DFT results

r2SCAN+SOC gives titanium ruthenium boride (Ti₂Ru₆B) in Fm-3m a volume of 13.4 Å^3/atom.
r2SCAN meta-GGA predicts that HfNbSn intermetallic in I4/mmm has a volume of 20.9 Å^3/atom.
r2SCAN+SOC predicts that AlSi5Mo2Ru4 in I4/mmm has a volume of 12.9 Å^3/atom.
PET-OMAD-S (machine-learned potential) gives Sn₆Se₅Te in C2/m a volume of 27.1 Å^3/atom.
DFT (PBEsol) gives orthorhombic lanthanum lutetium oxide ((001) biaxial strain, ε = +1%) a volume of 14.5 Å^3/atom.
HSE06 hybrid DFT gives V₂WC₂Si in P6₃/mmc a volume of 10.9 Å^3/atom.
CHGNet 0.3.0 (machine-learned potential) predicts that VGa intermetallic in Cmcm ((001) biaxial strain, ε = +1.5%) has a volume of 14.4 Å^3/atom.
HSE06 hybrid DFT predicts that ScZrN2 in P4/mmm has a volume of 11.6 Å^3/atom.
SevenNet-l3i5 (machine-learned potential) gives Rh₂Ni₃ intermetallic in Immm a volume of 12.4 Å^3/atom.
SevenNet-0 (machine-learned potential) predicts that HfBaSb₂O₈ in P-3m1 has a volume of 18.6 Å^3/atom.
DFT-LDA gives Ti6InGaN2 in Fm-3m a volume of 13.5 Å^3/atom.
PET-MAD-S 1.6 (machine-learned potential) predicts that PdIn intermetallic in Pnma has a volume of 18.2 Å^3/atom.